1. Zr₇SnV₁₆O₅₆ [R-3]: hybrid DFT (HSE06) calculated band gap including spin-orbit coupling 4.12 eV
2. BaS₃ [P-42₁m]: HSE06 with spin-orbit coupling where it matters, averaged at 300 K, over all directions average hole effective mass (HSE06) 1.63 m₀
3. TaGe [P2₁3]: DFT (r2SCAN) K0 188 GPa
4. Sm₃ErO₆ [Ia-3]: G₀W₀@r2SCAN (remark: 4f levels left out) calculated Eg (G0W0) 5.62 eV